Calculated properties

According to hybrid DFT (HSE06), carbon interstitial close to the amorphous SiO₂/amorphous InGaZnO₄ interface (depth 1.4 Å in amorphous InGaZnO₄ measured from interface 2, bonds to 1 Ga and 2 O in the +2 charge state and to 2 O and 1 Zn in the 0 state) (remark: one site in one model; this method missed its lab check) has an A_iso(115In) of the atom with the highest spin population, q = +1 of 3132.2 MHz.